Calculated properties

[r²SCAN] FeGaMnTi [F-43m]: absorptive part of the interband relative permittivity at 3 eV = 17, absorptive part of the interband relative permittivity at 5 eV = 10
[r²SCAN] Ca4GeSb [P4/mmm]: absorptive part of the interband relative permittivity at 3 eV = 10, absorptive part of the interband relative permittivity at 5 eV = 8.0
[r²SCAN] Ni9SbTi2 [P4/mmm]: absorptive part of the interband relative permittivity at 0.5 eV = 25, absorptive part of the interband relative permittivity at 0.75 eV = 53, absorptive part of the interband relative permittivity at 1 eV = 43, absorptive part of the interband relative permittivity at 1.25 eV = 52, absorptive part of the interband relative permittivity at 1.5 eV = 56, absorptive part of the interband relative permittivity at 2 eV = 35
[r²SCAN] Hf3Zr2Rh2 [C2/m]: absorptive part of the interband relative permittivity at 3 eV = 13, absorptive part of the interband relative permittivity at 5 eV = 11